DFT-PBE predicts that a 2D form of Sn4S5Se3 (remark: doubtful) has a CBM depth below vacuum of 5.27 eV.

DFT-PBEsol gives tetragonal NiAgCu2 (P4mm, tetragonal) a B_0 of 161 GPa.

DFT-PBEsol predicts that the M'-type YTaO4(010) surface (thickness t = 16.3 Å) has a CBM depth below vacuum of 3.58 eV.

PBE+D3(BJ) predicts that As_S (next to 2 Nb and 1 W) in orthorhombic VW2NbS8 (Pmm2, orthorhombic) (As doping level: 12.5%) (remark: doubtful) has a largest local spin magnetic moment μ_spin of 0.001 μ_B.

MACE-MPA-0 (machine-learned potential) gives rhombohedral Pt2STe (R3m, rhombohedral) (remark: doubtful: it includes the strain energy of another functional's geometry) an E_form of -0.28 eV/atom.

DFT (LDA) predicts that rhombohedral YAg3AuIn (R3m, rhombohedral) has an atomic volume of 18.8 Å^3/atom.

HSE03 predicts that the orthorhombic GeSc2SeTe3(010) surface (Imm2, orthorhombic) (thickness t = 8.8 Å) has a CBM depth below vacuum of 3.82 eV.

r2SCAN+rVV10 gives Cr_Mo (site 1 of 3) in monoclinic WMo3S5Se3 (Cm, monoclinic) (substituted fraction x = 1/6) (remark: doubtful) a ΔE_sub of 1.12 eV.